Within r2SCAN+rVV10, 2D SnS (monolayer, SnS prototype) (at -1% biaxial strain, uniform polarization reversal at fixed lattice, s is the path length over all atoms) (remark: not checked against measurements) is found to have an energy at a distance of 0.13 Å along the path minus the initial energy of 19.0 meV per 4-atom cell, an energy at a distance of 0.27 Å along the path minus the initial energy of 60.6 meV per 4-atom cell, an energy at a distance of 0.41 Å along the path minus the initial energy of 79.3 meV per 4-atom cell, an energy at a distance of 0.54 Å along the path minus the initial energy of 71.0 meV per 4-atom cell and an energy at a distance of 0.68 Å along the path minus the initial energy of 64.1 meV per 4-atom cell.